According to r²SCAN+rVV10 with HSE06 band edges, the 2D heterostructure MoTeSe/ZrS2 (remark: this method failed a lab check: barrier for holes) has a valence band step from MoTeSe to ZrS2 of -1.14 eV.
According to r²SCAN+rVV10 with HSE06 band edges, the 2D heterostructure HfSe2/PtTe2 (remark: unreliable, as it has next to no gap; this method failed a lab check: barrier for holes) has a valence band step from HfSe2 to PtTe2 of 1.19 eV.
According to r²SCAN+rVV10 with HSE06 band edges, the 2D heterostructure MgAl2S4/ZrS2 (remark: this method failed a lab check: barrier for holes) has a valence band step from MgAl2S4 to ZrS2 of -1.04 eV.
At the r²SCAN+rVV10 with HSE06 band edges level, the 2D heterostructure HfS2/WSSe (remark: this method failed a lab check: barrier for holes) shows a valence band step from HfS2 to WSSe of 1.62 eV.
At the r²SCAN+rVV10 with HSE06 band edges level, the 2D heterostructure PtSe2/WSi2N4 (remark: this method failed a lab check: barrier for holes) shows a valence band step from PtSe2 to WSi2N4 of 0.126 eV.
According to r²SCAN+rVV10 with HSE06 band edges, the 2D heterostructure SnSe2/WSi2N4 (remark: unreliable, as it has next to no gap; this method failed a lab check: barrier for holes) has a valence band step from SnSe2 to WSi2N4 of 0.788 eV.
At the r²SCAN+rVV10 with HSE06 band edges level, the 2D heterostructure HfNI/BiITe (remark: this method failed a lab check: barrier for holes) shows a valence band step from HfNI to BiITe of -0.541 eV.
At the r²SCAN+rVV10 with HSE06 band edges level, WSTe on Mo0.5W0.5Te2 (remark: this method failed a lab check: barrier for holes) shows a valence band step from WSTe to Mo0.5W0.5Te2 of -0.260 eV.
At the r²SCAN+rVV10 with HSE06 band edges level, the 2D heterostructure ZrS3/CdI2 (remark: this method failed a lab check: barrier for holes) shows a valence band step from ZrS3 to CdI2 of -0.0303 eV.
At the r²SCAN+rVV10 with HSE06 band edges level, the 2D heterostructure PdS2/HfS2 (remark: this method failed a lab check: barrier for holes) shows a valence band step from PdS2 to HfS2 of -0.636 eV.
According to r²SCAN+rVV10 with HSE06 band edges, the 2D heterostructure GeI2/PtSe2 (remark: this method failed a lab check: barrier for holes) has a valence band step from GeI2 to PtSe2 of 0.440 eV.
According to r²SCAN+rVV10 with HSE06 band edges, the 2D heterostructure PtTeS/MoxW1−xSe2 (x = 0.25) (remark: unreliable, as it has next to no gap; this method failed a lab check: barrier for holes) has a valence band step from PtTeS to Mo0.25W0.75Se2 of 0.990 eV.